First-principles data

Task: estimate the rev-vdW-DF2 on r2SCAN+rVV10 geometries result for one H2O molecule in SiO2 in the amorphous state (at one cell's lowest site, centred 2.75 Å from the nearest atom of the undisturbed glass, closest contact H to O 1.89 Å) (remark: not checked against measurements; a learned potential made the glass).
Answer: solution energy (from the free gas, negative if bound) -0.39 eV

Q: What does r2SCAN on r2SCAN+rVV10 geometries give for one He atom in carbon-doped oxide (SiCOH) with one CH3 for every three Si (amorphous Si30C10O55H30 model) (at one cell's lowest site, centred 3.09 Å from the nearest atom of the undisturbed glass, closest contact He to H 3.10 Å) (remark: not checked against measurements; the glass is a bond-switching model)?
A: The solution energy (from the free gas, negative if bound) is 0.00 eV.

Q: What does r2SCAN on r2SCAN+rVV10 geometries give for one Ne atom in amorphous carbon hydrogenated to 36 at.% H (model composition C96H54) (at one cell's lowest site, centred 2.71 Å from the nearest atom of the undisturbed glass, closest contact Ne to H 2.72 Å) (remark: not checked against measurements; the glass is a bond-switching model)?
A: The solution energy (from the free gas, negative if bound) is -0.05 eV.

Task: estimate the r2SCAN+rVV10 on rescaled r2SCAN geometries result for H bound to the W vacancy in W2C [P-31m, no. 162] (H next to 3 W and 1 C, including the vacancy's formation, H taken from H2 gas, removed W referred to the pure element) (remark: not checked against measurements).
Answer: solution energy (without zero-point energy) 1.40 eV and solution energy (with zero-point energy from r2SCAN) 1.46 eV

Task: estimate the DFT (r2SCAN) result for F trapped at a vacancy of Si in CoSi [P213] (F next to 6 Co and 3 Si, including the vacancy's formation, F taken from F2 gas, removed Si referred to the pure element) (remark: not checked against measurements).
Answer: solution energy (without zero-point energy) 2.20 eV and solution energy (with zero-point energy) 2.21 eV

Q: What does r2SCAN+rVV10 give for one He atom in amorphous organosilicate dielectric (SiCOH) averaging 0.67 methyl groups per silicon atom (simulated as Si27C18O45H54) (at one cell's lowest site, centred 2.35 Å from the nearest atom of the undisturbed glass, closest contact He to H 2.47 Å) (remark: not checked against measurements; the glass is a bond-switching model)?
A: The solution energy (from the free gas, negative if bound) is -0.03 eV and the zero-point correction to the solution energy is 0.02 eV.

Q: What does optB86b-vdW on r2SCAN geometries give for a gold atom occupying an aluminum lattice site in NiAl [Pm-3m, no. 221] (remark: not checked against measurements)?
A: The solution energy (against bulk Au and bulk Al) is 1.30 eV.

Task: estimate the DFT (r2SCAN) result for a manganese atom occupying a copper lattice site in CuAl2 [I4/mcm, no. 140] (rich limits set by the pure elements or spontaneous vacancies, ignoring other compounds) (remark: not checked against measurements).
Answer: solution energy (Cu-rich, Mn from bulk Mn) 0.37 eV and solution energy (Al-rich, Mn from bulk Mn) -0.11 eV

Q: What does r2SCAN+rVV10 on r2SCAN geometries give for an extra Ca atom in amorphous silicon oxycarbide with 9% C and no H (charge +2, Fermi level at mid-gap, mean over cells' lowest sites) (remark: not checked against measurements; the glass is a bond-switching model)?
A: The solution energy (against bulk Ca) is -2.19 eV and the solution energy (against a free Ca atom) is -4.43 eV.

Q: What does DD-PBE0 on r2SCAN geometries give for an extra zinc atom in fluorosilicate glass (SiOF) with F content of 7% (charge +2, Fermi level at mid-gap, mean over cells' lowest sites) (remark: not checked against measurements; the glass is a bond-switching model)?
A: The solution energy (against a free Zn atom) is 0.25 eV.

Q: What does optB86b-vdW on r2SCAN geometries give for a magnesium atom occupying an aluminum lattice site in RuAl [Pm-3m, no. 221] (remark: not checked against measurements)?
A: The solution energy (against bulk Mg and bulk Al) is 1.76 eV.

Q: What does DFT (r2SCAN) give for the nickel interstitial in CoSi2 [Fm-3m, no. 225] (remark: not checked against measurements; it pushes an atom of Co off its site)?
A: The solution energy (against bulk Ni) is -0.85 eV.

Task: estimate the HSE06 on r2SCAN geometries result for a single Mg interstitial in amorphous sp² BN (charge 0, mean over cells' lowest sites) (remark: not checked against measurements; the glass is a bond-switching model; the glass settled further in some cells).
Answer: solution energy (against a free Mg atom) -3.16 eV

Task: estimate the optB86b-vdW on r2SCAN geometries result for a molybdenum atom occupying a titanium lattice site in TiB2 [P6/mmm, no. 191] (rich limits set by the pure elements or spontaneous vacancies, ignoring other compounds) (remark: not checked against measurements; may not be converged with the cell's size).
Answer: solution energy (Ti-rich, Mo from bulk Mo) 1.88 eV and solution energy (B-rich, Mo from bulk Mo) -1.41 eV

Q: What does r2SCAN+rVV10 on r2SCAN geometries give for ruthenium interstitial in amorphous TiO2 (charge +3, Fermi level at mid-gap, mean over cells' lowest sites) (remark: not checked against measurements; a learned potential made the glass)?
A: The solution energy (against bulk Ru) is -0.69 eV and the solution energy (against a free Ru atom) is -7.36 eV.

Q: What does PBEsol on rescaled r2SCAN geometries give for N trapped at a vacancy of Ir in IrSi [Pnma] (N next to 3 Si and 1 Ir, including the vacancy's formation, N taken from N2 gas, removed Ir referred to the pure element) (remark: not checked against measurements)?
A: The solution energy (without zero-point energy) is 1.68 eV and the solution energy (with zero-point energy from r2SCAN) is 1.71 eV.

Task: estimate the PBEsol on rescaled r2SCAN geometries result for O trapped at a vacancy of Ti in TiAlN2 [I41/amd] (O next to 1 N and 1 Al, one Al atom moved from its own site to a site of Ti, host N displaced off the lattice sites, including the vacancy's formation, O taken from H2O with release of H2, removed Ti referred to the pure element) (remark: not checked against measurements; a site further from the vacancy may bind it more).
Answer: solution energy (without zero-point energy) 6.09 eV and solution energy (with zero-point energy from r2SCAN) 5.90 eV

Task: estimate the r2SCAN+rVV10 on r2SCAN geometries result for magnesium interstitial in amorphous InGaZnO4 (charge +2, Fermi level at mid-gap, mean over cells' lowest sites) (remark: not checked against measurements; a learned potential made the glass).
Answer: solution energy (against bulk Mg) -5.39 eV and solution energy (against a free Mg atom) -7.21 eV

Q: What does r2SCAN+rVV10 on rescaled r2SCAN geometries give for interstitial N in W [Im-3m] (most stable site, N next to 6 W, N taken from NH3 with release of H2) (remark: the same calculation in r2SCAN missed its lab check on heats of solution)?
A: The solution energy (without zero-point energy) is 2.39 eV and the solution energy (with zero-point energy from r2SCAN) is 1.97 eV.

Q: What does r2SCAN+rVV10 on rescaled r2SCAN geometries give for H bound to the Si vacancy in RhSi [Pnma, no. 62] (H next to 3 Rh, including the vacancy's formation, H taken from H2 gas, removed Si referred to the pure element) (remark: not checked against measurements)?
A: The solution energy (without zero-point energy) is 2.66 eV and the solution energy (with zero-point energy from r2SCAN) is 2.68 eV.

Q: What does optB86b-vdW on r2SCAN geometries give for a palladium atom occupying a silicon lattice site in TiSi2 [Fddd, no. 70] (remark: not checked against measurements)?
A: The solution energy (against bulk Pd and bulk Si) is 1.08 eV.

Q: What does PBEsol on r2SCAN geometries give for ruthenium interstitial in amorphous La2O3 (charge +3, Fermi level at mid-gap, mean over cells' lowest sites) (remark: not checked against measurements; a learned potential made the glass; the glass settled further in some cells; this method may prefer other sites)?
A: The solution energy (against bulk Ru) is 1.75 eV and the solution energy (against a free Ru atom) is -6.02 eV.

Q: What does RPBE on r2SCAN geometries give for the silver interstitial in WSi2 [I4/mmm, no. 139] (remark: not checked against measurements; may not be converged with the cell's size)?
A: The solution energy (against bulk Ag) is 6.92 eV.

Q: What does PBEsol on rescaled r2SCAN geometries give for the oxygen interstitial in Ti2AlC [P63/mmc, no. 194] (most stable site, O next to 3 Al and 2 Ti, O taken from O2 gas) (remark: not checked against measurements)?
A: The solution energy (without zero-point energy) is -3.90 eV and the solution energy (with zero-point energy from r2SCAN) is -3.87 eV.

Q: What does DFT (r2SCAN) give for the hydrogen interstitial in NiSi [Pnma, no. 62] (most stable site, H next to 3 Ni and 2 Si, H taken from H2 gas) (remark: not checked against measurements)?
A: The solution energy (without zero-point energy) is 1.03 eV and the solution energy (with zero-point energy) is 1.05 eV.

Q: What does rev-vdW-DF2 on r2SCAN+rVV10 geometries give for one H2O molecule in HfAl2O5 in the amorphous state (at one cell's lowest site, centred 0.94 Å from the nearest atom of the undisturbed glass, closest contact H to O 1.38 Å) (remark: not checked against measurements; a learned potential made the glass; bonds of the glass change; for the intact gas, which may also react with the glass; counted from a lower form of the glass)?
A: The solution energy (from the free gas, negative if bound) is -0.62 eV.

Q: What does RPBE on r2SCAN geometries give for a copper atom occupying a nitrogen lattice site in Nb4N3 [I4/mmm, no. 139] (the lowest of the inequivalent sites, rich limits set by the pure elements or spontaneous vacancies, ignoring other compounds) (remark: not checked against measurements)?
A: The solution energy (Nb-rich, Cu from bulk Cu) is 3.24 eV and the solution energy (N-rich, Cu from bulk Cu) is 5.07 eV.

Task: estimate the r2SCAN+rVV10 on r2SCAN geometries result for interstitial Ni in organosilicate glass (SiCOH) with a CH3/Si ratio of 2/3 (charge +2, Fermi level at mid-gap, mean over cells' lowest sites) (remark: not checked against measurements; the glass is a bond-switching model).
Answer: solution energy (against bulk Ni) 4.48 eV and solution energy (against a free Ni atom) -0.37 eV

Q: What does DD-PBE0 on r2SCAN geometries give for lanthanum interstitial in amorphous InGaZnO4 (charge +3, Fermi level at mid-gap, mean over cells' lowest sites) (remark: not checked against measurements; a learned potential made the glass)?
A: The solution energy (against a free La atom) is -12.69 eV.

Task: estimate the r2SCAN+rVV10 on rescaled r2SCAN geometries result for F at a vacancy trap site in Ir [Fm-3m, no. 225] (F next to 9 Ir, including the vacancy's formation, F taken from F2 gas) (remark: not checked against measurements).
Answer: solution energy (without zero-point energy) 1.75 eV and solution energy (with zero-point energy from r2SCAN) 1.76 eV

Task: estimate the r2SCAN+rVV10 on rescaled r2SCAN geometries result for the oxygen interstitial in Pt [Fm-3m, no. 225] (most stable site, O next to 4 Pt, O taken from O2 gas) (remark: the same calculation in r2SCAN missed its lab check on heats of solution; run without spin, though r2SCAN would give the crystal moments).
Answer: solution energy (without zero-point energy) 1.44 eV and solution energy (with zero-point energy from r2SCAN) 1.48 eV

Q: What does PBE0-D3(BJ) on r2SCAN+rVV10 geometries give for one N2 molecule in amorphous Ta2O5 (at one cell's lowest site, centred 2.29 Å from the nearest atom of the undisturbed glass, closest contact N to O 2.47 Å) (remark: not checked against measurements; a learned potential made the glass)?
A: The solution energy (from the free gas, negative if bound) is 0.68 eV.